clean Si(100)-p(2×2) with buckled dimers, surface Si atom (bonded to 3 Si, and to Si of the adsorbate; 0.3 Å below the adsorbate-free surface's top heavy atom) beside reacted trisilylamine (split into H8NSi3 (on Si) and H (on Si)), coverage 0.85 per nm²
functional: HSE06 ΔSCF on r²SCAN+rVV10 geometries
remark: its lab check passed, but had no case like this; other products may be lower
BE(Si 2p3/2) relative to E_vac of the surface prior to adsorption (single-line experimental calibration): 104.49 eV
Si 2p3/2 CLS relative to the substrate component: 0.20 eV